DFT results

r2SCAN+U gives CsInUBr6 (space group P-31c, trigonal) a magnetic moment of 0.22 μ_B/atom.
r2SCAN predicts that Ti5CrRu6 (space group Immm) has a magnetic moment of 0.19 μ_B/atom.
r2SCAN+U gives LiBa4U3O12 (space group Im-3m, cubic) a magnetic moment of 0.00 μ_B/atom.
r2SCAN+U gives NaNpI6 (space group R-3, rhombohedral) a magnetic moment of 0.00 μ_B/atom.
r2SCAN+rVV10 gives C14H20CoN10O8 (space group P-1, triclinic) a magnetic moment of 0.06 μ_B/atom.
r2SCAN gives Rh2Pt9Cu (space group P4/mmm, tetragonal) a magnetic moment of 0.00 μ_B/atom.
r2SCAN predicts that CuMnIn4S8 (space group R3m, rhombohedral) has a magnetic moment of 0.29 μ_B/atom.
r2SCAN+U gives Fe6O5F7 (space group C2, monoclinic) a magnetic moment of 0.06 μ_B/atom.
r2SCAN gives Co5NiPt4 (space group Pmmm) a magnetic moment of 1.24 μ_B/atom.
r2SCAN predicts that CsCuHgF6 (space group Imma, orthorhombic) has a magnetic moment of 0.00 μ_B/atom.
r2SCAN gives Na2MnPuSe4 (space group P2/m) a magnetic moment of 1.12 μ_B/atom.
r2SCAN+U gives Cu3Co3Te2O12 (space group I213, cubic) a magnetic moment of 0.30 μ_B/atom.